Computed values

Formula, Symmetry, Functional, Remark, Calculated band gap [eV]
Cs2KSmCl6, Fm-3m, HSE, 4f levels left out, 6.54
Cs₃PmBi₂Te₆, No. 12, HSE, 4f levels left out, 2.29
C₆H₁₅N₃O₇, No. 4, r²SCAN+rVV10, -, 4.25
Y₂MgAu₄Si₃, No. 115, HSE, -, 0.00
CsAu₃Te₂, No. 164, r²SCAN+rVV10, -, 2.03
ZnIrTeO₆, No. 163, HSE, -, 1.34
Li₂UO₃, No. 65, r²SCAN+U, -, 1.75
Li₂Ba₄Cd₃P₆, No. 63, HSE, -, 1.09